Simulation summary

Compound  Space group  System  Theory  Calculated maximum gap around the Fermi energy [eV]  Calculated energy separation between the highest filled and lowest empty states [eV]
In4Te2SeS  P3m1, trigonal  Br_Se, on 1 of 4 sublattice sites  PBE0  0.665  0.000
ordered Sc0.5Ga0.5N  Cm, monoclinic  ε_biaxial = +1%, strain plane (11-20)  PW91  2.040  2.040